Crystal & Symmetry & Case & Functional & Remark & Work function [eV] \\
\hline
Ag$_{3}$SF$_{2}$ & Immm, #71 & (0 1 0)-oriented surface, thickness t = 7.3 Å & optB88-vdW & - & 5.44 \\
Sc4PdAg3 & P4/mmm & (110) surface, 9.4 Å film & PBEsol & - & 3.56 \\
SnGeBi$_{4}$Te$_{8}$ & - & bismuth-site lead (Pb$_\text{Bi}$) (site 2 of 2) in a sheet, 1-in-8 replacement & PBEsol & doubtful & 5.15 \\
Mg$_{8}$Au$_{3}$Sn$_{2}$ & Cmmm, #65 & (0 1 0)-oriented surface, thickness t = 13.7 Å & HSE06 & - & 4.47 \\
ZrIr & Cmcm, #63 & (0 0 1)-oriented surface, thickness t = 6.5 Å & r2SCAN & - & 4.25 \\
Li$_{2}$PtO$_{3}$ & C2/m, #12 & (0 1 0)-oriented surface, thickness t = 9.0 Å & PBEsol & - & 5.24 \\
Ba$_{2}$TaO$_{4}$ & I4/mmm, #139 & (0 0 1)-oriented surface, thickness t = 13.3 Å & PBEsol & - & 2.36 \\
ScCo4Sn2Ge4 & I-42m & (001) surface, 4.1 Å film & HSE06 & - & 4.91 \\
NbPtSi & Pnma, #62 & (1 1 0)-oriented surface, thickness t = 4.9 Å & HSE06 & - & 4.79 \\
ZrS & P4/nmm, #129 & (1 0 0)-oriented surface, thickness t = 12.5 Å & PBEsol & - & 3.32 \\
Y$_{2}$OBr$_{2}$ & - & neutral bromine vacancy (V$_\text{Br}$) (4-fold site) in a sheet, 20-atom simulation cell & r2SCAN & doubtful & 3.79 \\
Pd$_{4}$Cu$_{5}$ & Immm, #71 & (0 0 1)-oriented surface, thickness t = 10.6 Å & r2SCAN & - & 4.91 \\